First-principles data

magnesium scandium germanide (Mg2ScGe) (space group #123) | PET-OMat-S (machine-learned potential) (remark: without LO-TO splitting) | ω_max(Γ) 300 1/cm